Computed values

formula & symmetry & case & method & remark & ¹⁴N isotropic hyperfine coupling constant [MHz] & axial part b of the ¹⁴N hyperfine interaction (A∥ = a_iso + 2b) [MHz] \\
\hline
wurtzite AlN & P63mc & Tc on Al's site, charge +1, spin 1/2, about Cs symmetry, nucleus: N with 3 Al at 1.90 to 1.92 Å and 1 Tc at 1.96 Å, 1.96 Å from the atom with the most spin, mean of 2 alike & r2SCAN on HSE06 geometries & in a test radical the isotropic part was over 25% off the all-electron value & -0.41 & 1.84 \\